Sc2GaAlO6 [P-6m2], (0001)-plane biaxial strain: -2.4% by r²SCAN => hole mass (harmonic mean over directions) 1.324 m_e, energy relative to the unstrained cell 15.08 meV/atom, mean in-plane stress, positive in tension -9.545 GPa
La6AgIn [P-6m2], at the lattice parameters of Eu6AgIn by GGA-PBEsol => mean distance to the nearest neighbour 3.311 Å, mean distance from the La site to its 12 nearest neighbours 3.523 Å
BaPbSn2O6 [Pmm2] by RPBE (remark: doubtful) => hole mass (harmonic mean over directions) 1.278 m_e
GdScTe2 [R-3m], uniaxial [1-100] strain of +0.8% by PET-OMat-S (machine-learned potential) => volume 28.1 Å³ per atom
Ga3PAs2 [P3m1] by GGA-PBE => volume 23.1 Å³ per atom
BaSrBiCl [P4/mmm] by r²SCAN => volume 38.4 Å³ per atom
Cr3PbP [P-421m] by LDA (remark: doubtful: it includes the strain energy of another functional's geometry) => formation energy 0.36 eV per atom
YScAlN3 [P3m1] by PET-OMat-S (machine-learned potential) => lowest optical phonon at the zone centre (negative if imaginary) 139.2 cm⁻¹
ZnTe [F-43m], (001)-plane biaxial strain: +1% by HSE06@PBE => calculated smallest direct gap 1.818 eV; vs experimental value: unstrained ZnTe (cubic, F-43m): band gap 2.25 eV (300 K)
BaPbTi2O6 [Pm] by GGA-PBE => hole mass (harmonic mean over directions) 0.606 m_e
CoNiSi [Amm2], at the lattice parameters of PtNiSi by RPBE => density of states within about 0.2 eV of the Fermi level 0.974 states/eV per atom, spin polarisation near the Fermi level -64.95 %, largest spin moment on one atom 1.557 μB
MgI2, sheet, uniaxial strain εyy = -1.6%, y in-plane and ⊥ shortest lattice vector by MACE-MPA-0 (machine-learned potential) => energy relative to the unstrained cell 1.190 meV/atom, uniaxial stress, positive in tension -0.470 N/m
RbPt2S3 [R-3m], at the lattice parameters of KPt2S3 by HSE06@PBE => calculated smallest direct gap 2.067 eV
GeSi3O8 [Immm], pressure: 6 GPa by GGA-PBEsol => volume 8.1 Å³ per atom
LuCuF2Cl2 [P4mm] by PBE+rVV10L => calculated band gap 0.58 eV
Hf3Ir [P63/mmc], pressure: 5 GPa by PW91 => density of states within about 0.2 eV of the Fermi level 1.086 states/eV per atom